{"formula": "Zr4SiC2P", "sg": "P-6m2", "xc": "PET-OMat-S (machine-learned potential)", "lowest optical phonon at the zone centre (negative if imaginary) [cm⁻¹]": 94.24}
{"formula": "NiO2F(110) slab", "sg": "C222_1", "case": "7.9 Å thick film", "xc": "hybrid DFT (HSE06)", "largest spin moment on one atom [μB]": 1.632}
{"formula": "MoPt2Se2S3Te", "sg": "P1", "xc": "MS-B86bl", "remark": "doubtful: it includes the strain energy of another functional's geometry", "formation energy [eV per atom]": -0.23}
{"formula": "LaAl2Si2", "sg": "I4/mmm", "xc": "DFT-LDA", "density of states within about 0.4 eV of the Fermi level [states/eV per atom]": 0.527}